First-principles data

Calculations on the (001) surface of Zr3Os2Hg2 (I4/mmm) with the study of adsorption in HSE06 (starting from r2SCAN's structures) yield a HSE06-calculated hydrogen adsorption energy ΔE_H of 0.53 eV.